First-principles data

Task: estimate the DFT-PBEsol result for NaGaIn2F6 (R-3m).
Answer: incompressibility 49 GPa

Q: What does PET-OMat-S (machine-learned potential) give for YSc2AlN4 (R-3m)?
A: The incompressibility is 190 GPa.

Q: What does DFT-PBEsol give for HfTaNb (I4mm)?
A: The incompressibility is 150 GPa.

Q: What does DFT-PBEsol give for CaMgTl2Br3Cl3 (P1)?
A: The incompressibility is 26 GPa.

Q: What does PET-OMAD-S (machine-learned potential) give for SrAgSCl (P4/nmm)?
A: The incompressibility is 46 GPa.

Q: What does DFT-PBEsol give for YAu3B2 (P6/mmm)?
A: The incompressibility is 165 GPa.

Q: What does DFT-r2SCAN give for MgYCu2 (Fm-3m)?
A: The incompressibility is 75 GPa.

Q: What does DFT-HSE06 give for Y4Cu2LiAgC2 (I4/mmm)?
A: The incompressibility is 84 GPa.

Task: estimate the DFT-PBEsol result for AgAuPbO2 (C2/c).
Answer: incompressibility 54 GPa

Task: estimate the DFT-PBEsol result for CuPdIn (C2/m).
Answer: incompressibility 138 GPa

Q: What does rVV10 give for Sc2SiGeTe6 (R3)?
A: The incompressibility is 28 GPa.

Q: What does AM05 give for SrCa2P2 (P-3m1)?
A: The incompressibility is 42 GPa.

Task: estimate the PET-MAD-S 1.6 (machine-learned potential) result for FrCs2I2Br (Cm).
Answer: incompressibility 8 GPa

Task: estimate the PET-OMAD-S (machine-learned potential) result for MgAl2B6 (R-3m).
Answer: incompressibility 161 GPa

Q: What does DFT-PBEsol give for Ti2Ru3Bi2 (R3m)?
A: The incompressibility is 173 GPa.

Q: What does DFT-HSE06 give for VWAgPt (Pmmm)?
A: The incompressibility is 237 GPa.

Task: estimate the DFT-PBEsol result for Lu2InSe (R-3m).
Answer: incompressibility 74 GPa

Q: What does DFT-PBEsol give for RbNaZn2P2 (P4mm)?
A: The incompressibility is 29 GPa.

Q: What does rVV10 give for Hg2AsI2 (P-1)?
A: The incompressibility is 19 GPa.

Task: estimate the DFT-r2SCAN result for zinc blende aluminium nitride.
Answer: incompressibility 212 GPa
In experiments on AlN (wurtzite, P63mc), the bulk modulus is 210 GPa (300 K).

Task: estimate the DFT-HSE06 result for BaYPd2Al4 (Amm2).
Answer: incompressibility 65 GPa

Q: What does DFT-PBEsol give for Ta2V4N3 (C2/m)?
A: The incompressibility is 287 GPa.

Q: What does PET-OMat-S (machine-learned potential) give for LuScSe2 (P4/mmm)?
A: The incompressibility is 76 GPa.

Task: estimate the DFT-PBEsol result for ZrSn3O8 (Immm).
Answer: incompressibility 194 GPa

Task: estimate the Stillinger-Weber (force field) result for ordered ZnSe0.5Te0.5 (I-42d).
Answer: incompressibility 75 GPa

Q: What does DFT-PBEsol give for half-Heusler ZrRhBi?
A: The incompressibility is 137 GPa.

Task: estimate the DFT-PBEsol result for AuGaSn (F-43m).
Answer: incompressibility 81 GPa

Q: What does MACE-MPA-0 (machine-learned potential) give for SrCaAg2Au2Si4 (C222)?
A: The incompressibility is 80 GPa.

Task: estimate the DFT-HSE06 result for VCo3Zn2 (P4/mmm).
Answer: incompressibility 195 GPa

Task: estimate the DFT-PBEsol result for Zr2Cu4Si3Ge (Amm2) (remark: doubtful: it relaxed to a cell whose proportions differ from the given one's by over 8%).
Answer: incompressibility 153 GPa

Q: What does PET-OMAD-S (machine-learned potential) give for WNi2 (Immm)?
A: The incompressibility is 256 GPa.

Task: estimate the DFT-PBEsol result for BaYbB2O6 (R-3).
Answer: incompressibility 78 GPa